First-principles data

compound, symmetry, system, method, result
trigonal Sn2GeSi, P3m1, -, r2SCAN meta-GGA, E_f 0.15 eV atom⁻¹
tetragonal PbFBr, P4/nmm, "Te(Br) defect, 1 out of 8", vdW-DF, total spin magnetic moment of the cell 1 μB; highest spin magnetic moment among all atomic sites 0.614 μB